Computed values

1. ZrNbN2 (Pbcm): DFT-r2SCAN imaginary part of the dielectric constant due to interband transitions at 0.5 eV 25, imaginary part of the dielectric constant due to interband transitions at 0.75 eV 21, imaginary part of the dielectric constant due to interband transitions at 1 eV 13, imaginary part of the dielectric constant due to interband transitions at 1.25 eV 9.7, imaginary part of the dielectric constant due to interband transitions at 1.5 eV 9.1, imaginary part of the dielectric constant due to interband transitions at 2 eV 10
2. CuMnLa2N (P4/mmm, tetragonal): DFT-r2SCAN theoretical electronic band gap 0.00 eV